When monoclinic Y₂RhGeSi (C2/m) is calculated with r2SCAN meta-GGA, the resistivity times mean free path along worst axis is 38.9 ×10⁻¹⁶ Ω m² and the spin polarisation of current is 30 %.
We ran r2SCAN meta-GGA on tetragonal Mn₂Ni₉Ir (P4/mmm) and found that its magnetic moment is 1.3 μB per atom.